Simulation summary

We ran HSE on intermetallic PdNi4Zn5 (#123) (remark: doubtful: it includes the strain energy of another functional's geometry) and found that its formation enthalpy is -0.34 eV atom⁻¹. We ran SevenNet-0 (machine-learned potential) on intermetallic WRu3Co2 (#187) and found that its formation enthalpy is 0.11 eV atom⁻¹. When the copper yttrium aluminum oxide Cu3Y2AlO6 (#12) is calculated with r²SCAN, the formation enthalpy is -2.47 eV atom⁻¹. When intermetallic HfPdAgCd (#216) is calculated with HSE, the formation enthalpy is -0.35 eV atom⁻¹.